First-principles data

Compound; System; Functional; Mean bond length from As to Cl [Å]; Mean bond length from As to water [Å]; Number of hydrogen bonds donated to the outer waters; Number of hydrogen bonds accepted from the outer waters
neutral complex [AsCl3(H2O)] in water; disphenoidal, singlet; B3LYP-D4/C-PCM with 12 explicit outer waters; 2.270; 2.434; 2; 1